reaction CH₂NC(CH₃)NC* + O* → CHNC(CH₃)NC* + OH* on the Co(0001) surface by rev-vdW-DF2 (remark: not checked against measurements) → reaction energy at infinite separation of the adsorbed species 0.07 eV
reaction Al(CH3CH(CH2)CH3)3I* + Cu* → Al(CH3CH(CH2)CH3)2I* + Cu(CH3CH(CH2)CH3)* on Al-terminated θ-CuAl2(001) by rev-vdW-DF2 (remark: this method puts whole depositions too far uphill; the surface itself rearranges) → reaction energy at infinite separation of the adsorbed species -0.39 eV
amorphous InGaZnO₄ (a-InGaZnO₄), nearest metal to an H on metal at an O vacancy holding one H (charge -1; with two electrons trapped on metals) by LAK ΔSCF on r2SCAN geometries (remark: not checked against measurements; a learned potential made the glass; some sites may ionize in a larger cell; some sites include a lasting rearrangement of the glass; most sites are probably less stable than at charge +1) → 1σ scatter in ΔEB(Zn 2p) over 15 sites where the atom is Zn 0.20 eV
Si-N bond scission by aqueous H₃PO₄ in Si(NHSiH₃)₂(OH)-NHSiH₃ (a model cluster for Si3N4), 3 further explicit waters, etchant at 1 mol/L, associative path by PBE0-D3(BJ)/SMD//B3LYP-D4 (remark: this method missed its lab check; the change with temperature is unreliable; the vibrations don't confirm a saddle; ωB97M-V's Si-N barriers are far below those from measured etch rates) → log10 of the Eyring rate constant per bond (s⁻¹) at 80 °C and 1 M etchant 4.9, log10 of the Eyring rate constant per bond (s⁻¹) at 160 °C and 1 M etchant 4.3